Formula & Case & Method & Remark & Result \\
\hline
bare Cu(111) surface & (cyclopentadienyl)trimethoxohafnium adsorbed on a full inhibitor layer of aniline (bound by aniline → C6H6N* + ½ H2; 5.4 per nm²), less one molecule per cell,, 1.48 nm² of surface per supercell & r2SCAN+rVV10 & not checked against measurements & energy change on adsorption of the intact molecule (negative if bound) -0.63 eV \\
bare W(110) surface & reaction Ru(acac)3 → C15H20O6Ru* + H* (by C-H scission; Ru(acac)3 = tris(acetylacetonato)ruthenium), 1.48 nm² of surface per supercell & r2SCAN+rVV10 & crowded by its periodic images & Bader atomic charge of the W atom taking part in the reaction, at the transition state 0.23 e; Bader atomic charge of the C atom taking part in the reaction, at the transition state -0.17 e; Bader atomic charge of the H atom taking part in the reaction, at the transition state -0.11 e \\
amorphous HfO$_2$ with 6.7 OH/nm² & reaction Hf(NMe2)4 → HfC8H24N4(H)* (in which the surface's O-H bond parts, with what it took from the surface in brackets; Hf(NMe2)4 = tetrakis(dimethylamido)hafnium) at a full inhibitor layer of (3-aminopropyl)triethoxysilane (bound by APTES + H* → SiC7H18NO2* + C2H6O; 1.7 per nm²), less one molecule per cell,, 1.19 nm² of surface per supercell & HSE06-D3(BJ)//r2SCAN+rVV10 & not checked against measurements; one patch of a glass that a learned potential made; the reference layer relaxed to a lower form & reaction energy from the separated reactants to the adsorbed products -2.33 eV \\
H-terminated Ru(0001) with one H atom in every fcc hollow & reaction MoOCl4 → MoCl4* + O*, 1.01 nm² of surface per supercell & r2SCAN+rVV10 & - & Bader atomic charge of the Mo atom taking part in the reaction, at the transition state 1.80 e; Bader atomic charge of the O atom taking part in the reaction, at the transition state -0.85 e \\